Simulation summary

Rb4IrF10 (I4/m) by r2SCAN meta-GGA → states at the Fermi level 0.57 per eV per atom
tetragonal molybdenum monoboride by r2SCAN meta-GGA → reflectance (450 nm) 54 %, reflectance (550 nm) 65 %, reflectance (633 nm) 66 %, reflectance (650 nm) 65 %
AcTeCl (Pnma) by r2SCAN+rVV10 → energy above hull 0.0 meV/atom, cohesive energy 5.00 eV/atom, density 7.03 g/cm³, formation energy with spin-orbit coupling -2.440 eV/atom
TiPN3 (Amm2) by r2SCAN meta-GGA → mean Bader charge (Ti) 2.14 e, mean Bader charge (P) 3.57 e, mean Bader charge (N) -1.91 e
Ni2Pt (Cm) by r2SCAN meta-GGA → formation energy 0.0 eV/atom
MnRu4Ge3 (I4/mmm) by r2SCAN meta-GGA → calculated band gap 0.0 eV
(H3O)2SnCl6·8H2O (P21/c) by r2SCAN+rVV10 → nearest neighbours (O–H) 0.97 Å, nearest neighbours (H–Cl) 2.21 Å, nearest neighbours (Sn–Cl) 2.43 Å
InF4 (C2/m) by r2SCAN+rVV10 → elastic constant (C11) 86.4 GPa, elastic constant (C12) 60.5 GPa, elastic constant (C13) 13.3 GPa, elastic constant (C22) 85.0 GPa, elastic constant (C23) 12.9 GPa, elastic constant (C33) 5.6 GPa